According to MACE-MPA-0 (machine-learned potential), Mg₃ZnO₄ (Pm-3m) has an atomic volume of 9.8 Å3/atom.
According to DFT (LDA), MgLaAg2 (R-3m) has an atomic volume of 22.3 Å3/atom.
According to GFN1-xTB (tight binding), GaAl2P3 (P3m1) has an atomic volume of 21.8 Å3/atom.
According to MACE-MPA-0 (machine-learned potential), Mg₃Cd₅C₄ (P-43m) has an atomic volume of 15.8 Å3/atom.
According to DFT (r2SCAN), Sc2TiPtN (P4/mmm) has an atomic volume of 15.4 Å3/atom.
According to DFT-PBEsol, Ti3Pt2PdZn2Al (Amm2) has an atomic volume of 14.7 Å3/atom.
At the DFT-PBEsol level, In₆P₂AsSb₃ (P3m1) shows an atomic volume of 30.3 Å3/atom.
According to optB88-vdW, Ba₂ZrTiN₄ (I-4) has an atomic volume of 18.7 Å3/atom.